Simulation summary

Calculations on the (100) surface plane of orthorhombic YPdAs [Pnma] (6.9 Å film) with DFT-r2SCAN yield a workfunction of 2.45 eV. With DFT-r2SCAN, we obtain for chromium-site cobalt in CuAl2-type Cr2B (1 in 16) an energy of substitution of 0.22 eV. Calculations on the (110) surface plane of cubic ScHfIrCo [F-43m] (4.5 Å film) with r²SCAN+SOC yield a density of electronic states g(E) within roughly 0.2 eV on either side of the Fermi level of 0.832 states/eV per atom, a largest on-site spin moment of 1.385 Bohr magnetons and a largest orbital moment magnitude on any atom of 0.082 Bohr magnetons. Calculations on the (001) surface plane of monoclinic TaPt3Ni [C2/c] (8.9 Å film) with DFT-PBEsol yield a workfunction of 5.24 eV. With MACE-MPA-0 (machine-learned potential), we obtain for CsLiCd3O4 [Cm] a K0 of 59 GPa. Calculations on tetragonal AgCu3 [P4/mmm] with PET-OMAD-S (machine-learned potential) yield an E_f of 0.06 eV per atom. With DFT-PBEsol, we obtain for a neutral P-on-Zn antisite in Ca2AgZn2P3 [P63/mmc] (48-atom cell) (remark: doubtful) a total magnetic moment per cell of 0.375 Bohr magnetons and a largest on-site spin moment of 0.083 Bohr magnetons. Calculations on tetragonal Rb3IrO4 [I4/mmm] with DFT-PBEsol yield a K0 of 36 GPa. Calculations on tin-site indium (4-fold site) in tetragonal Ba2Ag4Sn3Bi [P-4m2] (1 in 12) with DFT-r2SCAN yield an energy of substitution of -0.06 eV. Calculations on the (110) surface of BaLa3 [P4/mmm] (5.2 Å film) with DFT-PBEsol yield a density of electronic states g(E) within roughly 0.2 eV on either side of the Fermi level of 1.800 states/eV per atom. Calculations on a neutral Al-on-Ge antisite in BaLaAl2Ge2 [P-3m1] (54-atom cell, from the pure elements) with DFT-HSE06 (remark: doubtful: it includes the strain energy of another functional's geometry) yield a formation energy of 0.57 eV. With DFT-PBEsol, we obtain for the (111) surface plane of cubic Ca2Rh6B [Fm-3m] (9.3 Å film) an E_surf of 1.67 J/m^2. With DFT-PBEsol, we obtain for triclinic Bi6As2SbS11 [P1] (far pair) (remark: doubtful: the cells may differ in a second way, such as a distortion that only some of them made, so their differences needn't come from the stated change) a calculated largest spacing between adjacent energy levels near the Fermi level of 0.623 eV and a calculated gap between the highest occupied and lowest unoccupied levels of 0.623 eV. Calculations on tetragonal Zr2PdAl [P4/mmm] with DFT-PBEsol (remark: without LO-TO splitting) yield a highest phonon wavenumber at q = 0 (without LO–TO splitting) of 297 cm^-1. Calculations on monoclinic La4Pd3Rh [Cm] with DFT-r2SCAN yield a calculated density of 8.103 g/cm³, a mean nearest-neighbour distance of 2.966 angstrom, an a of 7.924 angstrom, a cell length b of 9.157 angstrom, a unit cell dimension c of 5.898 angstrom and a β angle of the conventional unit cell of 110.6 °. Calculations on Cd substituting for Ag in BaPdAg [P-6m2] (1 in 12) with PET-OMAD-S (machine-learned potential) yield an energy of substitution of -0.45 eV.